Computed values

Ca2ZnCuO4 in Cmmm | PBEsol+DMFT | largest long-lived d-shell local moment in the paramagnetic state 0.043 μ_B | maximum equal-time d-shell moment 0.675 μ_B | ratio of the quasiparticle effective mass to the band mass 1.171
LaLuCu2O5 in Cm, +1.2% axial strain in the [010] direction | PBEsol+DMFT | largest long-lived d-shell local moment in the paramagnetic state 0.382 μ_B | maximum equal-time d-shell moment 0.909 μ_B | ratio of the quasiparticle effective mass to the band mass 1.839
MoSn3Se8, 2D form | PBEsol+DMFT (remark: not the ground state) | largest long-lived d-shell local moment in the paramagnetic state 1.069 μ_B | maximum equal-time d-shell moment 2.009 μ_B | ratio of the quasiparticle effective mass to the band mass 1.798
CoAg in R-3m, at a pressure of 6 GPa | PBEsol+DMFT | largest long-lived d-shell local moment in the paramagnetic state 1.348 μ_B | maximum equal-time d-shell moment 1.768 μ_B | ratio of the quasiparticle effective mass to the band mass 4.623
Fe4Co2SiGe in P-4m2, +6.75% shear strain between [001] and [100] | PBEsol+DMFT | largest long-lived d-shell local moment in the paramagnetic state 2.481 μ_B | maximum equal-time d-shell moment 2.701 μ_B
Mn2Ir5Rh5 in Pmmm, +3% shear strain between [010] and [100] | PBEsol+DMFT | largest long-lived d-shell local moment in the paramagnetic state 2.744 μ_B | maximum equal-time d-shell moment 3.168 μ_B
full-Heusler MnIr2Si | PBEsol+DMFT | largest long-lived d-shell local moment in the paramagnetic state 3.761 μ_B | maximum equal-time d-shell moment 3.883 μ_B
Ta2WVTe8 in P3m1 | PBEsol+DMFT | largest long-lived d-shell local moment in the paramagnetic state 0.850 μ_B | maximum equal-time d-shell moment 2.037 μ_B | ratio of the quasiparticle effective mass to the band mass 1.351
ZnMoO3 in R-3 | PBEsol+DMFT | largest long-lived d-shell local moment in the paramagnetic state 0.480 μ_B | maximum equal-time d-shell moment 1.724 μ_B | ratio of the quasiparticle effective mass to the band mass 1.404
L12 Pd3Sn in Pm-3m | PBEsol+DMFT | largest long-lived d-shell local moment in the paramagnetic state 0.000 μ_B | maximum equal-time d-shell moment 0.673 μ_B | ratio of the quasiparticle effective mass to the band mass 1.026
Ni, +0.75% axial strain in the [111] direction | PBEsol+DMFT | largest long-lived d-shell local moment in the paramagnetic state 0.314 μ_B | maximum equal-time d-shell moment 1.040 μ_B | ratio of the quasiparticle effective mass to the band mass 2.265
ordered MoS0.5Te1.5 in P3m1, +1% (0001) biaxial strain | PBEsol+DMFT | largest long-lived d-shell local moment in the paramagnetic state 0.093 μ_B | maximum equal-time d-shell moment 1.793 μ_B | ratio of the quasiparticle effective mass to the band mass 1.133
L21 Co2MnGa, +1.2% (001) biaxial strain | PBEsol+DMFT | largest long-lived d-shell local moment in the paramagnetic state 3.243 μ_B | maximum equal-time d-shell moment 3.464 μ_B
CoPd3 in P4/nmm | PBEsol+DMFT | largest long-lived d-shell local moment in the paramagnetic state 1.512 μ_B | maximum equal-time d-shell moment 1.897 μ_B | ratio of the quasiparticle effective mass to the band mass 2.924
FePdS2 in P-6m2, in the VPdS2 lattice | PBEsol+DMFT | largest long-lived d-shell local moment in the paramagnetic state 1.152 μ_B | maximum equal-time d-shell moment 2.051 μ_B | ratio of the quasiparticle effective mass to the band mass 2.115
MoW2Se3Te3 in P3m1 | PBEsol+DMFT | largest long-lived d-shell local moment in the paramagnetic state 0.139 μ_B | maximum equal-time d-shell moment 1.814 μ_B | ratio of the quasiparticle effective mass to the band mass 1.050
SrNi3O4 in Pm-3n | PBEsol+DMFT | largest long-lived d-shell local moment in the paramagnetic state 1.825 μ_B | maximum equal-time d-shell moment 1.876 μ_B
ZrTaCoSi2 in I-4m2 | PBEsol+DMFT | largest long-lived d-shell local moment in the paramagnetic state 0.675 μ_B | maximum equal-time d-shell moment 1.537 μ_B | ratio of the quasiparticle effective mass to the band mass 1.554
Mn3Si2Te6 in P-31c, at a pressure of 4.5 GPa | PBEsol+DMFT (remark: not the ground state) | largest long-lived d-shell local moment in the paramagnetic state 3.417 μ_B | maximum equal-time d-shell moment 3.585 μ_B
TlMnF3 in Pm-3m, -2% uniaxial strain along [001] | PBEsol+DMFT | largest long-lived d-shell local moment in the paramagnetic state 4.901 μ_B | maximum equal-time d-shell moment 4.911 μ_B
Rb2LiCrI6 in P-3m1, biaxially strained by -2.25% in the (0001) plane, cell otherwise fixed | PBEsol+DMFT | largest long-lived d-shell local moment in the paramagnetic state 3.323 μ_B | maximum equal-time d-shell moment 3.511 μ_B
NiAgAs in F-43m | PBEsol+DMFT | largest long-lived d-shell local moment in the paramagnetic state 0.109 μ_B | maximum equal-time d-shell moment 0.996 μ_B | ratio of the quasiparticle effective mass to the band mass 1.339
Co3Ni5 in P4/mmm, in the Co3Cu5 lattice | PBEsol+DMFT | largest long-lived d-shell local moment in the paramagnetic state 1.203 μ_B | maximum equal-time d-shell moment 1.737 μ_B | ratio of the quasiparticle effective mass to the band mass 2.725
FeIrZn4 in C2/m | PBEsol+DMFT | largest long-lived d-shell local moment in the paramagnetic state 2.193 μ_B | maximum equal-time d-shell moment 2.457 μ_B